Calculated properties

rutile tin dioxide (No. 136), N_O, charge +3, spin 1, about C1 symmetry, nucleus: O with 1 N at 1.27 Å and 2 Sn at 2.30 to 2.31 Å, 1.27 Å from the atom with the most spin by DD-PBE0 on HSE06 geometries (remark: this charge is never the stable one) -> isotropic ¹⁷O hyperfine coupling a -20.2 MHz, axial ¹⁷O hyperfine coupling b (A∥ = a + 2b) 20.4 MHz, quadrupole coupling eQVzz/h of ¹⁷O -8.47 MHz, net spin on the atom (in its Voronoi cell) 0.449 electrons
reaction Ge(OH)3-GeH3 + HF2⁻ (Ge-Ge cleavage, aqueous, Ge cluster model), with 3 extra explicit water molecules and 1 M etchant, via an associative route by ωB97M-V/SMD//B3LYP-D4 (remark: this method missed its lab check) -> Gibbs energy of the reactant complex relative to the separated reactants (25 °C) 16.5 kJ/mol, Gibbs energy of the first transition state relative to the separated reactants (Ge-F forms, 25 °C) 42.7 kJ/mol, Gibbs energy of the first intermediate relative to the separated reactants (adduct, 25 °C) 34.0 kJ/mol, Gibbs energy of the second transition state relative to the separated reactants (Ge-Ge breaks, 25 °C) 135.5 kJ/mol, Gibbs energy of the second intermediate relative to the separated reactants (with the bond broken and a new group on the center, 25 °C) 132.5 kJ/mol, Gibbs energy of the third transition state relative to the separated reactants (H transfer, 25 °C) 133.5 kJ/mol
N2H4 adsorbed on Mo(110) precovered with 2.3 (Cp) per nm², 1.75 nm² cell by rev-vdW-DF2 -> net Bader charge on the adsorbate -0.02 e, work function change on adsorption -0.29 eV, highest harmonic wavenumber of the adsorbate 3296 cm-1
α-alumina (No. 167), Cl_O–O_i complex, net charge -1 e by r²SCAN (remark: such values missed their lab check) -> initial-state O 1s binding-energy shift from the perfect crystal (one atom 0.2 Å from the defect's centre) -1.51 eV, initial-state O 1s binding-energy shift from the perfect crystal (one atom 2.0 Å from the defect's centre) -0.61 eV, initial-state O 1s binding-energy shift from the perfect crystal (one atom 2.3 Å from the defect's centre) -1.10 eV, initial-state O 1s binding-energy shift from the perfect crystal (one atom 2.4 Å from the defect's centre) -1.83 eV, initial-state O 1s binding-energy shift from the perfect crystal (one atom 3.9 Å from the defect's centre) -1.18 eV, initial-state O 1s binding-energy shift from the perfect crystal (one atom 4.2 Å from the defect's centre) -0.92 eV
gas-phase dissociative electron attachment e⁻ + 1,3,5-C6H3F3 → C6H3F2⁻ (SMILES Fc1c[c]cc(F)c1) + F, parent molecule: 1,3,5-trifluorobenzene by r2SCAN-D4//ωB97X-D3(BJ) (remark: not checked against measurements) -> thermochemical threshold energy at 0 K 3.87 eV
3C-silicon carbide, B_C–Vac_C complex, most stable geometry for each charge state by r²SCAN (remark: not checked against measurements) -> relaxation volume (charge 0) 3.5 Å³, slope of the formation energy with tensile biaxial strain in the (001) plane (charge 0, minimum over orientations) -142 meV/%, slope of the formation energy with tensile biaxial strain in the (001) plane (charge 0, maximum over orientations) 80 meV/%, slope of the formation energy with tensile strain under uniaxial stress along [110] (charge 0, minimum over orientations) -80 meV/%, slope of the formation energy with tensile strain under uniaxial stress along [110] (charge 0, maximum over orientations) 53 meV/%
NH2/NH-terminated β-Si3N4(0001) (6.0 NH2/nm², 6.0 NH/nm²), etch step (*N)2(*NH)HfF + H2O(g) → (*N)2HfF(OH)···*NH2 (H2O adding across the Hf-N back bond (to *NH); Hf in place of the reacting Si atom; the site also has a dative bond to *NH), 1.50 nm² surface cell by transition-state theory on rev-vdW-DF2//r2SCAN+rVV10 (remark: r2SCAN+rVV10 missed its lab check on barriers) -> log10 of the rate of crossing the barrier in s⁻¹ (from the gas at 1 Torr, per free site, 25 °C) 4.6, log10 of the rate of crossing the barrier in s⁻¹ (from the gas at 1 Torr, per free site, 250 °C) 3.2, log10 of the rate of crossing the barrier in s⁻¹ (from the gas at 1 Torr, per free site, 600 °C) 2.6, log10 of the rate constant of crossing the barrier in s⁻¹ (from the adsorbed state, 25 °C) 6.5, log10 of the rate constant of crossing the barrier in s⁻¹ (from the adsorbed state, 250 °C) 9.3, log10 of the rate constant of crossing the barrier in s⁻¹ (from the adsorbed state, 600 °C) 10.9
tetragonal P4mm BaTiO3(001) ferroelectric capacitor with Rh(001) electrodes under short-circuit boundary conditions, 17 cation planes thick, ending in BaO, fcc Rh strained to fit the film, abrupt single-domain model, planes counted from the interface that the polarization points away from by r2SCAN+rVV10 (remark: not checked against measurements) -> mean cation Bader charge in cation plane 7 1.56 e, mean cation Bader charge in cation plane 8 2.28 e, mean cation Bader charge in cation plane 9 1.56 e, mean cation Bader charge in cation plane 10 2.28 e, mean cation Bader charge in cation plane 11 1.56 e, mean cation Bader charge in cation plane 12 2.28 e
amorphous Ga-Zn mixed oxide with a molar Ga-to-Zn ratio of 1:2, Zn atom (with a share of the trapped electrons; neighbours O at 1.95, 1.98 and 1.98 Å; nearest metal Zn at 2.59 Å; 2.32 Å from the defect) at interstitial H (charge -1; as a hydroxyl; nearest metals Zn at 2.3 Å, Zn at 2.4 Å, Ga at 2.6 Å, Ga at 2.6 Å and Ga at 2.9 Å) by LAK ΔSCF on r2SCAN geometries (remark: not checked against measurements; a learned potential made the glass; metals trap two of the electrons, and in HSE06 such forms are almost never as stable as charge +1; without the cell's charged background, about 0.2 eV higher per unit of positive charge) -> core-level Zn 2p binding-energy shift (relative to its element's mean in the defect-free film) 0.21 eV
monoclinic HZO (HfZrO4) (No. 7), Ga_Hf–H_i complex, polar orthorhombic phase, Hf and Zr in alternate (001) planes, charge 0, atom: O with 1 H at 0.98 Å, 1 Ga at 2.04 Å, 1 Hf at 2.36 Å and 1 Zr at 2.38 Å, 1.0 Å from the defect by r²SCAN -> Bader charge of O (ground state) -1.35 e, change in the Bader charge of O (from the perfect crystal) -0.02 e
a-Ta2O5 slab with 4.7 surface OH per nm², MoO2Br2 adsorbed, supercell area 1.27 nm², p_gas = 10 Pa by transition-state theory on r2SCAN+rVV10 (remark: not checked against measurements; includes a surface proton's move; one patch of a glass that a learned potential made; the slab has a lower form) -> log10 of the equilibrium fractional coverage by the intact molecule, ignoring reactions (250 °C) -0.4
monoclinic IGZO (InGaZnO4) (No. 10), Vac_Ga, Ga and Zn ordered in rows, charge 0, spin 1/2, about C1 symmetry, nucleus: In with 6 O at 2.12 to 2.34 Å, 2.34 Å from the atom with the most spin by HSE (remark: the state is in doubt; the isotropic part lacks core polarization) -> principal ¹¹⁵In hyperfine value (smallest in size) -21.6 MHz, principal ¹¹⁵In hyperfine value (middle in size) -47.3 MHz, principal ¹¹⁵In hyperfine value (largest in size) -48.5 MHz
fluorinated (010)-oriented beta-phase Ga2O3, fluorine areal density 11.6×10¹⁴ cm⁻², ligand transfer F* + Sn(acac)2 → acac* + SnF(acac), which hands acac to a top Ga atom (originally bonded to 3 F and 2 O), 1.37 nm² surface cell by rev-vdW-DF2//r2SCAN+rVV10 (remark: not checked against measurements; the surface is metastable, as it has a lower form) -> reaction energy (from the separated reactants to the separated products) -0.93 eV, reaction energy (from the separated reactants to the separated products, in the surface's lowest form found) -1.13 eV
RhH(PF3)4* decomposition to RhH(PF3)3* + PF3* on an Si-terminated MnP-type RhSi(011) slab with axes labelled so that b < a < c by RPBE//rev-vdW-DF2 (remark: the reactant is unbound in this method, so this means little) -> activation barrier from the adsorbed reactant 1.01 eV
amorphous phase of In-Ga-Zn-O with 4:2:3 cation stoichiometry, O atom (bonded to 4 In; 3.07 Å from the defect) at interstitial H (charge -1; as a hydroxyl; nearest metals In at 2.6 Å, In at 2.7 Å, In at 2.8 Å, In at 2.8 Å and Zn at 3.1 Å) by r²SCAN (remark: such values missed their lab check; a learned potential made the glass; it may ionize in a larger cell; metals trap two of the electrons, and in HSE06 such forms are almost never as stable as charge +1; includes a lasting rearrangement of the glass) -> quadrupole coupling C_Q of ¹⁷O 2.04 MHz, field-gradient asymmetry η 0.88
O vacancy holding one H in amorphous In-Ga oxide (In:Ga = 2:1), E_F − E_CBM = 0, vs. ½O2 and ½H2 by HISS (remark: a learned potential made the glass; not checked against measurements) -> standard deviation over sites of the formation energy (charge +1) 0.40 eV
free pair of neutral beryllium and antimony atoms, putative electronic ground state by scalar-relativistic r2SCAN -> highest occupied orbital energy (0.9 Å apart) -6.87 eV, highest occupied orbital energy (1 Å apart) -6.73 eV, highest occupied orbital energy (1.1 Å apart) -6.59 eV, highest occupied orbital energy (1.2 Å apart) -6.33 eV, highest occupied orbital energy (1.3 Å apart) -6.03 eV, highest occupied orbital energy (1.4 Å apart) -5.75 eV
amorphous SiO2 with an areal OH density of 4.1 groups/nm², reaction O-H* + (O)2BCl* → (O)3B* + HCl (later ligand exchange; following O-H* + BCl3 → O-BCl2* + HCl and then O-H* + O-BCl2* → (O)2BCl* + HCl; the grafted B is bonded to two O of the surface), 1.45 nm² surface cell by rev-vdW-DF2//r2SCAN+rVV10 (remark: not checked against measurements; may be largely strain; one patch of a glass that a learned potential made) -> reaction energy (to the separated products) 1.46 eV, reaction energy (to the adsorbed products, before desorption) 1.21 eV, desorption energy of the gaseous product 0.24 eV
sinoite (disilicon dinitride oxide), Vac_O–Vac_Si complex, net charge -2 e by r²SCAN (remark: the vacancy's electrons may be shared out unevenly) -> Bader charge of N (mean over 2 atoms 2.2 Å from the defect's centre) -2.21 e, Bader charge of N (one atom 2.3 Å from the defect's centre) -2.21 e, Bader charge of Si (one atom 2.8 Å from the defect's centre) 2.95 e, Bader charge of Si (one atom 3.0 Å from the defect's centre) 3.10 e, Bader charge of Si (mean over 2 atoms 3.2 Å from the defect's centre) 3.10 e, Bader charge of N (mean over 3 atoms 3.3 Å from the defect's centre) -2.29 e
layered h-ZnO (constrained to planar sheets), coherent with the wurtzite (0001) plane under +3% biaxial strain by LDA (remark: not checked against measurements) -> energy relative to the wurtzite film 123.9 meV per formula unit
the gas-phase dissociation GaCl2(NMe3) → GaCl(NMe3) + Cl by B2GP-PLYP-D3(BJ)//ωB97X-D3(BJ) (remark: not checked against measurements) -> bond dissociation energy at 0 K 2.67 eV
bare Si(100), with buckled dimers (p(2×2)), Cl atom (in Cl2MoO; bonded to Mo; Cl-Mo 2.32 Å) of reacted MoOCl4 (split into Cl2MoO (on Si) and 2 × Cl (on Si)), coverage 0.85 per nm² by HSE06 ΔSCF on r2SCAN+rVV10 geometries (remark: not checked against measurements; other products may be lower; less sure, as electrons probably drifted into a level that the hole pulls down) -> core-level Cl 2p3/2 binding-energy shift (relative to Cl bonded to Mo in gaseous MoOCl4) -1.64 eV
the reaction Ir(hfac)* → Ir(CF3C(O)CC(CF3)O)* + H* on Ir(111), hfac: hexafluoroacetylacetonate by rev-vdW-DF2 (remark: this method missed its lab check) -> activation barrier from the adsorbed reactant 1.24 eV
Al2O3 on Al0.25Ga0.75N(0001), Al atom (bonded to 3 O at 1.69 to 1.72 Å; 2.1 Å from the defect's centre; 4.6 Å into the amorphous Al2O3 from the interface at the Ga face (0001) of Al0.25Ga0.75N) at an O vacancy (charge +2; 4.8 Å into the amorphous Al2O3 from the interface at the Ga face (0001) of Al0.25Ga0.75N) in a stack by r2SCAN ΔSCF on HSE06 geometries (remark: atoms' shifts narrowly missed their lab check; one small model of the interface; the glass has partly ordered; includes a wider rearrangement of the stack; the frozen core made Al's shifts 12% off in test molecules) -> core-level Al 2p binding-energy shift (relative to the same atom without the defect) 1.77 eV
amorphous SiBCN with 8% H (modelled as Si28B24N54C8H10), reaction Si-C + H2 → Si-H + H-C of one molecule with one Si-C bond, at one 1.96 Å bond picked as typical, with the attacked Si bonded to 3 N and 1 C, and the leaving C to 1 B and 3 Si at angles of 80°, 108° and 134° to the bond, at the transition state by r2SCAN+rVV10 (remark: the glass is a bond-switching model; other bonds change too) -> imaginary wavenumber with the rest of the glass held still 378 cm-1, distance from the attacked Si to the leaving C 2.33 Å, distance from the attacked Si to the molecule's attacking H 1.71 Å, distance from the molecule's attacking H to the transferred H 0.85 Å, distance from the leaving C to the transferred H 1.55 Å
hexagonal tantalum nitride (TaN) (No. 187), F_i, F2 partial pressure of 1 bar, provided no compound precipitates by PBEsol on rescaled r2SCAN geometries (remark: not checked against measurements) -> log10 of the solubility in F atoms per host atom (100 °C) -23.1, log10 of the solubility in F atoms per host atom (400 °C) -15.1, log10 of the solubility in F atoms per host atom (800 °C) -11.4
hexagonal LuPtSn (No. 189), r²SCAN geometry by LAK + Boltzmann transport with a constant mean free path (remark: the same calculation in r2SCAN missed its lab check; so anisotropic that a polycrystal's value can lie far from the mean) -> ordinary weak-field Hall coefficient at 295 K (negative if electron-like) (field along a) 3.83 ×10⁻¹⁰ m³/C, ordinary weak-field Hall coefficient at 295 K (negative if electron-like) (field along c) 29.3 ×10⁻¹⁰ m³/C, ordinary weak-field Hall coefficient at 295 K (negative if electron-like) (averaged over directions) 12.3 ×10⁻¹⁰ m³/C
reaction Ru(dmbd)(CO)3* → Ru(CO)3* + dmbd* on Ru(0001) precovered with 7.5 O per nm², 1.59 nm² cell, dmbd: 2,3-dimethylbutadiene by harmonic transition-state theory on rev-vdW-DF2 (remark: this method missed its lab check on clean surfaces' barriers; an adsorbed state may be short-lived; a lower path may have been missed; only an estimate, as no saddle converged; may be too fast, as any rise to the separated fragments isn't counted) -> log10 of the forward rate constant in s⁻¹ (200 °C) -2.6, log10 of the forward rate constant in s⁻¹ (300 °C) 0.6, log10 of the forward rate constant in s⁻¹ (400 °C) 2.8
gallium arsenide (GaAs), C_As–Vac_As complex, charge 0, atom: Ga with 1 C at 1.98 Å and 2 As at 2.46 Å, 2.0 Å from the defect by r2SCAN ΔSCF (remark: such values missed their lab check, which had only other elements; one k-point can split like atoms by about 0.3 eV) -> core-level Ga 2p binding-energy shift (relative to the perfect crystal) 0.42 eV, initial-state part of the Ga 2p shift (relative to the perfect crystal) 0.37 eV, final-state (screening) part of the Ga 2p shift (relative to the perfect crystal) 0.05 eV
wet-etch step in which HF in water breaks the Al-O bond of the Al2O3 cluster model Al(OH)F(H2O)-OAl(OH)2(H2O), 3 additional explicit water molecules, 1 M etchant, pathway in which the metal first binds the incoming group by ωB97M-V/SMD//B3LYP-D4 (remark: this method missed its lab check; includes the metal's uptake of water; the metal may hold too few waters; forms with a further bridge, which can be much lower, were left out) -> electronic energy of the reactant complex relative to the separated reactants -123.1 kJ/mol, electronic energy of the first transition state relative to the separated reactants (Al-F forms and H transfer) -47.4 kJ/mol, electronic energy of the intermediate relative to the separated reactants (with the bond whole and a new group other than water on the metal) -150.1 kJ/mol, electronic energy of the second transition state relative to the separated reactants (Al-O breaks) -103.3 kJ/mol, electronic energy of the product complex relative to the separated reactants -132.5 kJ/mol
amorphous phase of In-Ga-Zn-O with 1:2:1 cation stoichiometry, O atom (bonded to 1 In and 3 Zn; 2.48 Å from the defect) at an O vacancy holding one H (charge -1; as H on metal; the missing O was bonded to 1 In, 1 Ga and 1 Zn; nearest metals Ga at 1.7 Å, In at 2.1 Å, Zn at 2.5 Å, Ga at 2.9 Å and Ga at 3.1 Å) by r²SCAN (remark: not checked against measurements; a learned potential made the glass; it may ionize in a larger cell; metals trap two of the electrons, and in HSE06 such forms are almost never as stable as charge +1; without the cell's charged background, about 0.2 eV higher per unit of positive charge; with the core hole its sign may differ) -> initial-state O 1s binding-energy shift (relative to its element's mean in the defect-free film) -0.34 eV, initial-state O 1s binding-energy shift (relative to the same atom without the defect) 0.26 eV
aluminum nitride (AlN), Sc_Al, chemical potentials referenced to the elemental phases by HSE (remark: a hybrid suits this metal reservoir poorly; not checked against measurements) -> formation energy with Fermi level in mid gap 0.04 eV, most stable charge with Fermi level in mid gap 0.00 e, formation energy with Fermi level at valence band top (charge 0) 0.04 eV